Computed values

1. W2NiB2 in Immm: DFT (r2SCAN) average net Bader charge per W atom 0.91 e, average net Bader charge per Ni atom -0.28 e, average net Bader charge per B atom -0.77 e